First-principles data

According to DFT (PBE), Li6Al in R-3m has a magnetic moment of 0.0 μB/atom.